## K/Nb co-doped perovskite CaTiO<sub>3</sub> (4 K_Ca + 4 Nb_Ti per 8 f.u.), stress-free P1 structure, one SQS configuration, axes of the pseudocubic cell with a ≤ b ≤ c
DFT (LDA) results
remark: not checked against measurements
lattice constant a: 3.861 Å
lattice constant b: 3.862 Å
lattice constant c: 3.877 Å
volume per formula unit: 57.81 Å³

## O interstitial near the amorphous HfO<sub>2</sub>/amorphous Al<sub>2</sub>O<sub>3</sub> interface, in amorphous Al<sub>2</sub>O<sub>3</sub>, 4.9 Å away from interface 1, relaxed coordination 2 × Al + 1 × O in charge state 0 and 3 × Al in charge state -2
DFT (r2SCAN) results
remark: one site in one model; the defect moves or rebonds away from this site; not converged with the cell's size; its depth differs with its charge; the same calculation in HSE06 missed its lab check
effective correlation energy U (charge -1): -0.25 eV

## 4H polytype of SiC (P6₃mc) in which bismuth occupies 1.56% of the carbon sites (7.6×10²⁰ dopants per cm³), periodic neutral impurity centers of 3m symmetry, hexagonal site with a first shell of 4 Si, pristine r2SCAN lattice vectors, non-SOC calculation
HSE06 on r2SCAN geometries results
remark: not checked against measurements; another form is close in energy, and other methods may prefer it
Fermi level above the conduction band edge (undoped host with as many electrons in jellium): 0.291 eV

## α-cristobalite SiO2(101) with 4.9 single silanols per nm², C atom (in C4H12N2P; bonded to 3 H and N; one of 4 alike) of the adsorbed product of the step O-H* + P(NMe2)3 → O-P(NMe2)2* + HNMe2, coverage 0.61 per nm²
PBEsol ΔSCF on r2SCAN+rVV10 geometries results
remark: not checked against measurements; the product may have lower forms
core-level C 1s binding-energy shift (relative to C bonded to 3 H and N in gaseous P(NMe2)3): 0.51 eV

## gaseous SnH2(NMe2)2, name: bis(dimethylamido)dihydridotin
CCSD(T)//ωB97X-D3(BJ) results
remark: not checked against measurements
vertical ionization energy: 7.96 eV
adiabatic ionization energy: 7.30 eV

## a-GaZnO (Ga:Zn = 1:1), O atom (bonded to 2 Ga and 1 Zn; 3.35 Å from the defect) at interstitial H (charge +1; as a hydroxyl; nearest metals Ga at 2.4 Å, Zn at 2.5 Å, Ga at 2.6 Å, Zn at 3.1 Å and Zn at 3.1 Å)
HSE06 on r2SCAN geometries results
remark: such values missed their lab check; a learned potential made the glass; includes a lasting rearrangement of the glass
quadrupole coupling C_Q of ¹⁷O: 4.99 MHz

## the reaction SiHCl3* → SiCl3* + H* on Si-terminated MnP-type RhSi(011) (axes b < a < c) precovered with 10.1 F per nm², 1.58 nm² cell
harmonic transition-state theory on r2SCAN+rVV10//rev-vdW-DF2 results
remark: the same calculation in rev-vdW-DF2 missed its lab check on clean surfaces' barriers; the layer has a lower arrangement that the search missed; the surface itself rearranges; counts from the reactant's rearranged layer; the top may be too high, as its layer is in a higher form than the reactant's; may include a further rebuilding of the surface; any barrier to entering the layer is left out; may be too fast, as any rise to the separated fragments isn't counted
log10 of the reaction probability per collision from the gas (300 °C, if the layer doesn't block it): -5.0

## H<sub>3</sub>O⁺-assisted cleavage of the Si–N bond of SiF<sub>3</sub>-NHSiF<sub>3</sub> (a Si3N4 model cluster) by HF in water, extra explicit H2O: 3, etchant: 1 mol/L, preassociated, mechanism: associative
PBE0-D3(BJ)/SMD//B3LYP-D4 results
remark: this method missed its lab check; in ωB97M-V/SMD it lies below a neighboring minimum, so is no barrier from that side
Gibbs energy of the first transition state relative to the separated reactants (Si-F forms and H transfer, 25 °C): 30.4 kJ/mol

## glassy InGaZnO<sub>4</sub>, one Kr atom, min.-energy site, 1 cell, d(center–nearest atom) = 1.2 Å in pristine glass, min. contact d(Kr···O) = 2.70 Å
r2SCAN+rVV10 results
remark: not checked against measurements; a learned potential made the glass; bonds of the glass change
solution energy (from the free gas, negative if bound): 1.84 eV
zero-point correction to the solution energy: 0.02 eV

## gas-phase proton-transfer reaction Al(OH)<sub>2</sub>Cl + H<sub>2</sub>O → Al(OH)<sub>3</sub> + HCl
collision-limit rate theory on PBE0-D3(BJ)//ωB97X-D3(BJ) results
remark: the same calculation in ωB97M-V missed its lab check on rates; no saddle was found, and the real rate may be far lower
log10 of an upper bound on the rate constant in cm³ molecule⁻¹ s⁻¹ (100 °C, high-pressure limit): -13.7
log10 of an upper bound on the rate constant in cm³ molecule⁻¹ s⁻¹ (200 °C, high-pressure limit): -12.9
log10 of an upper bound on the rate constant in cm³ molecule⁻¹ s⁻¹ (300 °C, high-pressure limit): -12.3
log10 of an upper bound on the rate constant in cm³ molecule⁻¹ s⁻¹ (400 °C, high-pressure limit): -11.9

## SiH<sub>3</sub>N(CH<sub>3</sub>)<sub>2</sub>* dissociation to N(CH<sub>3</sub>)<sub>2</sub>* and SiH<sub>3</sub>* on the Si-terminated TaSi<sub>2</sub>(10-12) surface at a precoverage of 6.5 I nm⁻², 1.53 nm² surface supercell
r2SCAN+rVV10//rev-vdW-DF2 results
remark: the same calculation in rev-vdW-DF2 missed its lab check on clean surfaces' barriers; the surface itself rearranges; the layer rearranges into a higher form than its reference, and a lower one may exist; the search may have missed a lower arrangement of the layer
energy of the transition state relative to the gas-phase reactant: 2.64 eV

## reconstructed m-HfO<sub>2</sub>(001) (initially bare) with 11.4 O→S substitutions per nm², recoil ejection of HfS from the surface, HfS (bridging ligands included) given a 19.54 eV kick normal to and out of the surface, 2 Hf-O, 4 Hf-S and 2 S-Hf bonds to the surface, Hf lying 1.36 Å below the top atom, 1.06 nm² lateral cell, 0 K, one MD run
r2SCAN molecular dynamics results
force pulling the HfS back (at 301.03 fs): 0.16 eV/Å
force pulling the HfS back (at 349.03 fs): 0.17 eV/Å

## AlN, La<sub>Al</sub> defect, charge state q = 0
PBEsol (partly with r2SCAN force constants) + T-matrix results
remark: not checked against measurements; from a small supercell, whose images affect the defect strongly
lowest resonant phonon-scattering frequency (sharp or broad, from the scattering phase shifts): 2.6 THz

## clean bixbyite In<sub>2</sub>O<sub>3</sub>(111) surface, surface In atom (bonded to 5 O, and to N of the adsorbate; 1.0 Å below the adsorbate-free surface's top heavy atom; one of 2 alike) beside intact adsorbed Hf(NMe2)4, surface concentration Γ = 0.56 nm⁻²
r2SCAN ΔSCF on r2SCAN+rVV10 geometries results
remark: its lab check passed, but had no case like this; its calibration, in a metal, may not carry over
core-level In 3d5/2 binding energy (from the vacuum level of the adsorbate-free surface, calibrated to one measured line): 449.43 eV

## Dy2O3 [Ia-3], Cu on Dy's site, on the 8a site with 6 O neighbours at a mean 2.28 Å
r2SCAN with HSE06 band edges results
remark: less sure for a partly filled d or f shell; the carriers may be the host's own; a charge may not be stable; the host's gap may be too narrow; this method missed its lab check
transition level above valence band (+2/+1): 0.54 eV
transition level below conduction band (+2/+1): 4.91 eV

## SiH3SiH2SiH2 adsorbed on Si-terminated IrSi(011) (axes b < a < c) precovered with 2.5 CH2CHCH2 per nm², 1.57 nm² surface supercell
rev-vdW-DF2 results
remark: this method missed its lab check on clean surfaces; the layer rearranges into a higher form than its reference, and a lower one may exist; an adsorbate has partly split; an adsorbed state may be short-lived
formation energy (against SiH4(g) and H2(g)): -1.19 eV
change in adsorption energy from the clean surface (positive if weaker): 1.00 eV

## a-InZnO (In:Zn = 1:2), Zn atom (bonded to 4 O; 3.42 Å from the defect) at an O vacancy (charge 0; the missing O was bonded to 4 Zn; nearest metals Zn at 1.4 Å, Zn at 1.6 Å, Zn at 1.7 Å, Zn at 2.3 Å and Zn at 3.1 Å)
LAK on r2SCAN geometries results
remark: such values missed their lab check; a learned potential made the glass
quadrupole coupling C_Q of ⁶⁷Zn: -6.3 MHz

## orthorhombic Sb<sub>2</sub>S<sub>3</sub>, Na<sub>Sb</sub> defect, Wyckoff 4c, CN = 6 (S), d<sub>avg</sub> = 2.84 Å
DD-RSH-CAM results
remark: a lower state may be missing
transition level above valence band (0/-2): 0.58 eV
transition level below conduction band (0/-2): 1.23 eV

## H-capped In<sub>0.5</sub>Ga<sub>0.5</sub>P(001)-(2×2), band of the antisymmetric C-H stretch of CH3 bonded to Zn (2 modes per cell) at the reacting site after the step Zn(CH3)2(g) + H* → ZnCH3* + CH4(g) (at a surface P atom; with one H on each dimer), 1.3 nm² supercell
rev-vdW-DF2 results
remark: the product may have lower forms
harmonic wavenumber (intensity-weighted mean): 3036 cm-1

## a-InZnO (In:Zn = 1:1), O atom (bonded to 1 In and 3 Zn; 3.20 Å from the defect) at interstitial H (charge +1; as a hydroxyl; nearest metals Zn at 2.5 Å, Zn at 2.5 Å, Zn at 2.5 Å, In at 2.7 Å and In at 2.8 Å)
DFT (r2SCAN) results
remark: such values missed their lab check; a learned potential made the glass; includes a lasting rearrangement of the glass
quadrupole coupling C_Q of ¹⁷O: -1.13 MHz
field-gradient asymmetry η: 0.88

## a-InGaO (In:Ga = 1:2), In atom (neighbours O at 2.08, 2.08, 2.11, 2.12 and 2.24 Å; nearest metal Ga at 2.91 Å; 2.49 Å from the defect) at an O vacancy (charge +2; the missing O was bonded to 2 In and 1 Ga; nearest metals Ga at 2.2 Å, In at 2.5 Å, Ga at 2.5 Å, In at 2.9 Å and In at 3.5 Å)
r2SCAN ΔSCF results
remark: not checked against measurements; a learned potential made the glass; without the cell's charged background, about 0.2 eV higher per unit of positive charge
core-level In 3d binding-energy shift (relative to its element's mean in the defect-free film): -0.17 eV

## GaN(0001), with OH on three in four of the top Ga atoms and H2O on the rest, F atom (in F6Mo; bonded to Mo, and to Ga of the surface; one of 2 alike) of reacted MoF6 (turned into F6MoO (with O from the slab, on Ga)), coverage 0.95 per nm²
PBEsol ΔSCF on r2SCAN+rVV10 geometries results
remark: its lab check passed, but had no case like this; the slab has an unscreened polarization field; the surface is metastable, as it has a lower form; the slab's own field lowers the top's lines by roughly 0.2 eV against the substrate's; other products may be lower
core-level F 1s binding energy (from the vacuum level of the adsorbate-free surface, calibrated to one measured line): 689.88 eV

## one Ta adatom on freestanding perfect 1H-WSe<sub>2</sub> monolayer with the in-plane lattice expanded by 4% biaxially
RPBE on r2SCAN+rVV10 geometries results
remark: not checked against measurements; may not be converged; a trap on the path costs more to leave
barrier to pass through the sheet from where it lands: 0.75 eV

## Mo [Im-3m, no. 229], interstitial hydrogen atom at a ⟨100⟩-type edge dislocation, Burgers vector b = ⟨100⟩, ξ = ⟨011⟩, glide on (011), linear defect density of 1 per 8.9 Å
DFT-PBEsol results
distance from H to its nearest atom (at the core): 1.94 Å
Löwdin charge of H (at the core): -0.17 e
distance of its best site from the core's centre: 1.8 Å
excess Voronoi volume of its best site in the clean core: 13.5 %

## β-Si3N4 [P63/m], Hf on Si's site next to Hf on Si's site, in its lowest form at each charge
hybrid DFT (HSE06) results
remark: not checked against measurements
relaxation volume (charge -2, Fermi level at the valence band top): 24.0 Å³
relaxation volume (charge -2, Fermi level at the conduction band bottom): 19.6 Å³
slope of the formation energy with tensile biaxial strain in the (001) plane (charge -2, Fermi level at the valence band top): -460 meV/%
slope of the formation energy with tensile strain under uniaxial stress along [100] (charge -2, Fermi level at the valence band top, minimum over orientations): -192 meV/%
slope of the formation energy with tensile strain under uniaxial stress along [100] (charge -2, Fermi level at the valence band top, maximum over orientations): -39 meV/%

## interstitial F diffusion along the (011) twin boundary in C54-type TiSi<sub>2</sub>, axes ordered a < b < c
DFT (r2SCAN) results
remark: not checked against measurements
migration barrier (along [100]): 1.32 eV
migration barrier (along [01-1]): 1.21 eV

## bare Re(0001) facet, reaction Ti(NMe2)4 → Ti(NMe2)3* + NMe2* (dissociative adsorption), surface cell area 1.05 nm²
r2SCAN+rVV10 results
remark: not checked against measurements
adsorption energy before reaction (negative if bound): -3.70 eV
reaction energy (from the separated reactants to the product): -3.14 eV
reaction energy (from the separated reactants to the product, at the best site found): -3.82 eV

## pristine (010) facet of Pnma NiSi (smallest lattice constant b), surface Ni atom (bonded to 4 Si, and to Zr of the adsorbate; level with the adsorbate-free surface's top heavy atom) beside intact adsorbed ZrCp(NMe2)3, surface concentration Γ = 0.44 nm⁻²
RPBE ΔSCF on r2SCAN+rVV10 geometries results
remark: its lab check passed, but had no case like this; the thin slab distorts; the surface is metastable, as it has a lower form; partly dissociated, with a bond stretched by over 18%; its calibration, in a metal, may not carry over
core-level Ni 2p3/2 binding energy (from the Fermi level, calibrated to one measured line): 852.95 eV

## F/Ir(110) (single adatom)
transition-state theory on PBEsol results
remark: the same calculation in r2SCAN+rVV10 missed its lab check on barriers
rate per path of hopping in the easiest direction (25 °C): 1.5e+09 s⁻¹
rate per path of hopping in the easiest direction (100 °C): 7.3e+09 s⁻¹
rate per path of hopping in the easiest direction (250 °C): 4.4e+10 s⁻¹
rate per path of hopping in the easiest direction (400 °C): 1.2e+11 s⁻¹

## [Co(C<sub>3</sub>H<sub>4</sub>N<sub>2</sub>)<sub>2</sub>(OH)(H<sub>2</sub>O)<sub>2</sub>]⁺(aq), trigonal bipyramidal, quartet, ligand bound by 2 ring N, protonated at ring N ×2; ligand, in any protonation state: imidazole
B3LYP-D4/C-PCM with 12 explicit outer waters results
mean bond length from Co to the ligand's ring N: 2.042 Å
mean bond length from Co to hydroxide: 1.964 Å
mean bond length from Co to water: 2.229 Å
number of hydrogen bonds donated to the outer waters: 5
number of hydrogen bonds accepted from the outer waters: 3

## reaction MoH2(Cp)* → MoH2* + (Cp)* on Mo/Si-terminated tetragonal MoSi2(110)
RPBE//rev-vdW-DF2 results
remark: this method puts whole depositions too far uphill
reaction energy (each species adsorbed separately): 1.63 eV

## HfF<sub>4</sub> (-111) surface, reaction Hf* + F* + CH4(g) → Hf(CH3)* + HF(g) at a top Hf atom (originally bonded to 6 F), surface unit cell of 1.78 nm²
ωB97M-V//r2SCAN+rVV10 results
remark: not checked against measurements
reaction energy of the ligand's uptake: 2.32 eV